First-principles data

SevenNet-l3i5 (machine-learned potential) predicts that HfZrCN [R3m] has a volume of 12.4 Å³/atom.

PET-OMAD-S (machine-learned potential) predicts that PdTeSe [P3m1] has a volume of 21.3 Å³/atom.

DFT-PBE predicts that ilmenite-type MgSnO3 [R-3] has a volume of 11.7 Å³/atom.

PET-MAD-S 1.6 (machine-learned potential) gives AlGaPAs [Pmc21] a volume of 21.6 Å³/atom.